* dissociative electron capture by gaseous WOCl$_4$(AsH$_3$) to give WCl$_4$(AsH$_3$)⁻ and atomic oxygen: PBE0-D3(BJ)//ωB97X-D3(BJ) (remark: not checked against measurements) thermodynamic threshold energy at 0 K 3.53 eV
* non-crystalline InGaZnO$_4$, O atom (neighbours Ga at 1.86 Å (which has 5 O), Ga at 1.88 Å (4 O), In at 2.31 Å (4 O), In at 2.42 Å (6 O); 3.77 Å from the defect) at an O vacancy (charge 0; the missing O was bonded to 3 In and 1 Zn; nearest metals In at 1.7 Å, Zn at 1.7 Å, In at 2.3 Å, In at 2.6 Å and Ga at 3.6 Å), 1 eV line broadening, absolute energy scale set by the measured peak of ZnO: LAK with a full core hole on r2SCAN geometries (remark: such values missed their lab check; a learned potential made the glass) O K-edge absorption onset at a cross section of 0.25 Mb 532.41 eV, absorption-weighted mean photon energy ⟨E⟩ at the O K edge from 528 to 548 eV 538.73 eV, X-ray absorption peak energy E$_p$ (O K edge, 1st of 2 peaks) 534.4 eV, O K-edge XAS peak position (peak 2 of 2) 539.7 eV
* AlN in the zinc blende structure with compensating vacancy concentrations of 4.17% on the cation sublattice and 4.17% on the nitrogen sublattice, Al$_{46}$N$_{46}$ cell at its equilibrium lattice parameters: r2SCAN (remark: not checked against measurements) relative energy with respect to the wurtzite phase 84.7 meV per formula unit
* monoclinic HfO$_2$, $\mathrm{C_{O}}$-$\mathrm{Sr_{Hf}}$, charge +2, at a 3-fold site of O, C1 symmetry, local vibrational mode: the 3rd highest of 3, mostly of atoms other than the defect's C: PBEsol at r2SCAN's lattice (remark: its lab check passed, but had no case like this; may lie within the host's longitudinal optical band) harmonic vibrational frequency 830 cm^-1
* solid Hf(C11H19NSi)Cl2 (C11H19NSi has SMILES CC(C)(C)[N-][Si](C)(C)c1ccc[cH-]1), hypothetical P$\bar{1}$ molecular crystal with the packing of its Ti counterpart, primitive cell with Z = 2, disorder represented by an ordered model: rev-vdW-DF2 mean bond length ⟨d(Hf–Cl)⟩ 2.383 angstrom, mean bond length ⟨d(Hf–N)⟩ 2.039 angstrom, mean bond length ⟨d(Hf–C)⟩ 2.468 angstrom, shortest non-bonded Cl...H distance between molecules 2.72 angstrom, min. intermol. C-C dist. 3.33 angstrom, min. intermol. H-H dist. 2.22 angstrom
* gas-phase ion-pair formation e⁻ + Zr(NH2)2(NMe2)2 → Zr(NH2)2(NMe2)⁺ + NMe2⁻ + e⁻: r2SCAN-D4//ωB97X-D3(BJ) (remark: not checked against measurements) thermodynamic threshold energy at 0 K 8.59 eV
* Si, point defect $\mathrm{Co_{Si}}$, net charge -1, S = 1 spin state, roughly Cs-symmetric: PBEsol on HSE06 geometries sum of Co atomic spin populations 1.02 electrons, sum of Si atomic spin populations 0.98 electrons
* elementary step MoI$_2$* + * → MoI* + I* on Mo(110): r2SCAN+rVV10//rev-vdW-DF2 (remark: the same calculation in rev-vdW-DF2 missed its lab check; a bond is so stretched that an adsorbate may be little more than its pieces) barrier height from the adsorbed reactant to the transition state 0.41 eV
* ZnTe, point defect $\mathrm{Al_{i}}$, dopant-favourable growth limit, μ_Al − μ_Al(elemental) = 0 eV: r2SCAN+rVV10 with HSE06 band edges (remark: a lower state may be missing; not checked against measurements) formation energy in the -1 charge state with the Fermi level at the valence band maximum 5.74 eV
* gas-phase dissociative electron attachment e⁻ + Hf(NEt2) → Hf + NEt2⁻: PBE0-D3(BJ)//ωB97X-D3(BJ) (remark: not checked against measurements; an atom's spin-orbit lowering may be too small) thermodynamic threshold energy at 0 K 3.26 eV
* amorphous HfAl2O5, one He atom, at one cell's lowest site, centred 2.35 Å from the nearest atom of the undisturbed glass, closest contact He to O 2.44 Å: PBE0-D3(BJ) on r2SCAN+rVV10 geometries (remark: not checked against measurements; a learned potential made the glass) solution energy (relative to the free gas, negative if bound) 0.27 eV
* single Cs atom on suspended h-BN monolayer with a tetravacancy centred on one N whose 6 edge atoms are substituted by O, initial adsorption site, periodic layer of 68 atoms per supercell: r2SCAN+rVV10 HOMO energy relative to the vacuum level on the atom's side -2.14 eV, lowest unoccupied eigenvalue aligned to the electrostatic vacuum potential on the atom's side -1.71 eV
* aqueous conversion of [Hf(HO2)(OH)3(H2O)2] (distorted pentagonal bipyramidal, singlet, ligand bound by 1 O and 1 OH, protonated at coordinated O) to [Hf(HO2)(OH)3(H2O)] (octahedral, singlet, ligand bound by 1 O and 1 OH, protonated at coordinated O), balanced by liquid water; ligand, in any protonation state: peroxide: LC-ωPBE-D3(BJ)/SMD//B3LYP-D4 with no outer waters (remark: not checked against measurements) Gibbs energy change under standard-state conditions at 25 °C -2.8 kJ mol⁻¹
* dissociation step *CH$_3$C(C)OH → *CH$_3$CC + *OH on the (0001) facet of Ru: rev-vdW-DF2 (remark: not checked against measurements) reaction energy for separately adsorbed reactants and products -0.44 eV
* gas-phase ion-pair formation e⁻ + SiH3(nBu) → SiH3⁻ + nBu⁺ (rearranged) + e⁻: B2GP-PLYP-D3(BJ)//ωB97X-D3(BJ) (remark: not checked against measurements) thermodynamic threshold energy at 0 K 9.35 eV
* gaseous GaC6H16N in the saturated vapor over solid Ga2(NiPr2)2H4, molecular crystal, space group C2/c, 2 formula units per primitive cell, hypothetical packing copied from the Al analogue: PBE0-D4//rev-vdW-DF2 (remark: the same calculation in rev-vdW-DF2 missed its lab check on differences between like compounds; melting and decomposition are ignored; this method overstates metal-organics' vapor pressures, on average over tenfold; a very soft mode may overstate the entropy and pressure) vapour-phase mole fraction at the temperature where the vapour pressure reaches 1 Torr 0.0044
* tetragonal P42/nmc HfO$_2$ with Al substituting 12.5% of the cation sites and charge-compensating vacancies on 3.12% of the O sites, relaxed lattice parameters and positions (zero stress), one Hf$_{28}$Al$_4$O$_{62}$ SQS, no configurational averaging: r2SCAN+rVV10 (remark: this method missed its lab check; a more distorted form of the stress-free polar phase is lower; the tetragonal cell is distorted, and is tetragonal only on average) relative energy with respect to the ferroelectric Pca2_1 phase -47.4 meV per formula unit
* amorphous Al$_2$O$_3$ surface with F at an areal density of 7.2 atoms/nm², surface Al atom (bonded to 3 O and F, and to Cl of the adsorbate; 3.0 Å below the adsorbate-free surface's top heavy atom) beside intact adsorbed TiCl4, at a coverage of 0.90/nm²: PBEsol ΔSCF on r2SCAN+rVV10 geometries (remark: its lab check passed, but had no case like this; one small patch, and a learned potential made the glass; the surface is metastable, as it has a lower form; partly dissociated, with a bond stretched by over 18%; its calibration, in a metal, may not carry over; a bond of the surface opens) E$_B$(Al 2p3/2) (adsorbate-free surface E$_{vac}$ = 0, calibrated to one experimental line) 80.85 eV
* a-SiO$_2$ with 4.1 surface OH sites per nm², band of the bend of OH bonded to Si (the lower in wavenumber of 2 such; one mode per cell) at the reacting site after the step O-H* + SiMe3(NMe2) → O-SiMe2(NMe2)* + CH4, 1.5 nm² surface cell: PBEsol (remark: not checked against measurements; one small patch, and a learned potential made the glass; the product may have lower forms) out-of-plane IR intensity per cell 14 km/mol
* short-circuited Al(001)/PbTiO$_3$(001)/Al(001) capacitor with a tetragonal P4mm film, 17 cation planes thick, ending in PbO, fcc Al strained to fit the film, abrupt single-domain model, planes counted from the interface that the polarization points away from: r2SCAN+rVV10 (remark: not checked against measurements) out-of-plane component of the cation–anion relative polar displacement for cation layer 13 0.45 angstrom, out-of-plane component of the cation–anion relative polar displacement for cation layer 14 0.33 angstrom, out-of-plane component of the cation–anion relative polar displacement for cation layer 15 0.45 angstrom, out-of-plane component of the cation–anion relative polar displacement for cation layer 16 0.33 angstrom, out-of-plane component of the cation–anion relative polar displacement for cation layer 17 0.48 angstrom
* gas-phase reaction HfCp2Cl2 + HF → HfCp2FCl + HCl: ωB97M-V//PBE0-D3(BJ) (remark: not checked against measurements; the barrier from the reactants' complex may be much higher) apparent enthalpy barrier of the single step at 298 K, relative to infinitely separated reactants 17.8 kJ mol⁻¹, G$_{TS}$ − ΣG(separated reactants) at 298 K and 1 bar, one step 64 kJ mol⁻¹, G$_{TS}$ − ΣG(separated reactants) at 500 K and 1 bar, one step 96 kJ mol⁻¹, G$_{TS}$ − ΣG(separated reactants) at 700 K and 1 bar, one step 128 kJ mol⁻¹
* an isolated pair of neutral P and Ar atoms, lowest electronic state found, relative to the separate atoms: scalar-relativistic LDA (remark: not checked against measurements) pair interaction energy at an interatomic distance of 0.15 Å 9664.3 eV, pair interaction energy at an interatomic distance of 0.2 Å 5556.7 eV, pair interaction energy at an interatomic distance of 0.25 Å 3499.5 eV, pair interaction energy at an interatomic distance of 0.3 Å 2388.3 eV, pair interaction energy at an interatomic distance of 0.35 Å 1730.0 eV, pair interaction energy at an interatomic distance of 0.4 Å 1235.0 eV
* beta-Si3N4 [P63/m], interstitial Ta, charge +1, spin 1, about S6 symmetry, nucleus: Ta with 6 N at 2.40 to 2.41 Å, part of the defect and with the most spin: HSE06 (remark: transition-metal guests' couplings missed their lab check; the orbital term is left out, and may be large; the isotropic part lacks core polarization; in a test radical the isotropic part was over 25% off the all-electron value) anisotropic hf constant b(¹⁸¹Ta) (defined by A∥ = a + 2b) -0.72 MHz
* NbC [Fm-3m], Cu migration by the vacancy mechanism, on C's site, paired with a vacancy of C: r2SCAN QTAIM charge of Cu in the ground-state configuration -0.89 e, magnetic moment of the copper atom in the minimum-energy configuration 0.0 μB, relaxation volume Ω$_{rel}$ of the lowest-energy state 7.9 Å^3, shortest Cu-Nb distance in the lowest-energy state 2.43 angstrom
* gaseous (CH3)2CHNNNH: ωB97M-V//ωB97X-D3(BJ) (remark: not checked against measurements) adiabatic ionization potential 7.14 eV
* Ir [Fm-3m], Cl trapped at a vacancy, Cl next to 9 Ir: r2SCAN shortest Cl-Ir interatomic distance 2.34 angstrom, distance from Cl to the nearest ideal Ir lattice site (vacant) 0.59 angstrom
* SrCdGe [Pnma], r2SCAN structure, axes b < a < c: HSE06 (remark: its Fermi surface is small, so slight doping could change this greatly) Fermi velocity averaged over the Fermi surface 3.80 ×10⁵ m/s
* GaN, $\mathrm{Mn_{Ga}}$-$\mathrm{V_{Ga}}$, total spin moment of 3 μB in the -2 charge state and 4 μB in the -3 charge state: HISS (remark: a lower electronic state was found; such barriers missed their lab check, and real ones can be far lower) classical barrier for electron capture at charge state -2 (configuration-coordinate diagram) 0.39 eV, Marcus barrier for electron capture in charge state -2 0.38 eV, Marcus hole-capture barrier, q = -3 1.07 eV
* the transition state of the gas-phase oxidative addition Ir(acac)(cod) + NH3 → IrH(acac)(NH2)(cod), singlet path; acac: acetylacetonate, cod: 1,5-cyclooctadiene: ωB97X-D3(BJ) magnitude of ν$_{imag}$ 1201 cm^-1, Hirshfeld group charge Q of the atoms originating from the first reactant 0.05 e
* Rh$_2$Si [#62], (111) face, outer planes as cut: Rh/Rh/Rh/Rh at depths of 0.0/0.2/0.3/0.5 Å, axes: 5.5 × 3.9 × 7.4 Å: rev-vdW-DF2 (remark: not checked against measurements) vacuum work function 4.9 eV
* a Ge dangling bond (backed by three Ge) near the interface of GeO2 on Ge(001), 1.5 Å into the Ge from interface 2, total charge 0, reaction: Ge• + HF → Ge-F + H: LC-ωPBE + transition-state theory with a kT/h prefactor (remark: one path at one site in one model; the released atom ends up bonded, not free; more than one step, with one saddle converged; the reactants have a lower arrangement; not checked against measurements) decadic logarithm of the forward rate constant in 1/s, corrected for zero-point energy, at 125 °C 0.6, decadic logarithm of the forward rate constant in 1/s, corrected for zero-point energy, at 400 °C 5.9
* gas-phase reaction InCl2(NHiPr) → InCl2(NH2) + propene: CCSD(T)//PBE0-D3(BJ) (remark: not checked against measurements) ΔH_298K for the reaction 66.4 kJ mol⁻¹